r2SCAN run on Sc2Fe3Os in P63/mmc finished: energy of formation = -0.26 eV per atom
r2SCAN run on Fe2Si in P-3m1, (11-20) surface finished: work function = 4.71 eV
r2SCAN run on chalcopyrite cadmium silicon diarsenide finished: volume = 23.9 Å³ per atom
NEVPT2 run on orthorhombic Hg1 S3 Zn2 in Fdd2, #43 finished: energy of Co²⁺'s ⁴T1(F) band = 0.797 eV, energy of Co²⁺'s ⁴T1(P) band = 2.33 eV